{"compound": "BiCuSeO", "space_group": "P4/nmm", "system": "(100) surface, 7.8 Å film", "method": "DFT (LDA)", "ionization potential [eV]": 4.5}
{"compound": "CoPt", "space_group": "R-3m, No. 166", "system": "(11-20) face, 8.0 Å film", "method": "DFT-PBEsol", "density of electronic states g(E) within roughly 0.2 eV on either side of the Fermi level [states/eV per atom]": 1.236, "spin polarisation near the Fermi level [%]": -67.44, "largest on-site spin moment [μ_B]": 2.047}